Simulation summary

Calculations on V2MoGe2 (P4/mbm) with PET-OMat-S (machine-learned potential) yield a bulk modulus of 173 GPa. With MACE-MPA-0 (machine-learned potential), we obtain for a neutral Ta vacancy (site 1 of 2) in Ta3Mo (Immm) (36-atom cell, Ta-rich) a formation energy of 3.6 eV. With HSE, we obtain for Cu substituting for Mg in MgAl2O4 spinel (Fd-3m) (1 in 8) a computed gap between filled and empty levels of 3.293 eV, a net spin moment of the cell of 1 μB and a largest spin moment on one atom of 0.826 μB. With r²SCAN, we obtain for a V_N^{0} center (site 4 of 6) in TaW2N3 (P3m1) (48-atom supercell, referenced to the pure elements) a formation energy of 1.7 eV.